Simulation summary

According to optB88-vdW, NbTi3Zr2 (P-6m2) (remark: doubtful: it includes the strain energy of another functional's geometry) has an energy of mixing from ZrTi2 and ZrNb2 in the P-6m2 structure of 14.57 meV/atom.
According to optB88-vdW, Nb3TiZr2 (P-6m2) (remark: doubtful: it includes the strain energy of another functional's geometry) has an energy of mixing from ZrTi2 and ZrNb2 in the P-6m2 structure of 12.60 meV/atom.